First-principles data

Task: estimate the r2SCAN ΔSCF on r2SCAN+rVV10 geometries result for a surface O atom (bonded to Si, and to In of the adsorbate; 0.4 Å below the adsorbate-free surface's top heavy atom; one of 2 alike) beside the adsorbed product of the step O-H* + O-InMe2* → (O)2InMe* + CH4 (earlier: InMe3 binds at O-H and loses Me as CH4) on OH-terminated amorphous SiO₂ (4.1 OH nm⁻²) (coverage 0.69 per nm²) (remark: its lab check passed, but had no case like this; one small patch, and a learned potential made the glass; the surface is metastable, as it has a lower form; the product may have lower forms).
Answer: EB(O 1s) (adsorbate-free surface E_vac = 0, calibrated to one experimental line) 536.69 eV, oxygen 1s core-electron binding energy shift (ΔCEBE) from the same level in the substrate -1.51 eV, initial-state contribution to the substrate-referenced oxygen 1s binding-energy shift -1.01 eV and final-state relaxation term in BE(O 1s) − BE(substrate O 1s) -0.50 eV